| Formula | Symmetry | Case | Theory | Remark | Result |
|---|---|---|---|---|---|
| B2 IrAl | Pm-3m | - | PBEsol | doubtful | mean Fermi speed 4.157 10⁵ m/s |
| Pt4Ni3Sn | I4/mmm | no spin | PBEsol | - | D(E) averaged from about 0.4 eV below to about 0.4 eV above E_F 1.375 states/eV per atom; total energy relative to the FM-initialised calculation 16.42 meV per Ni atom |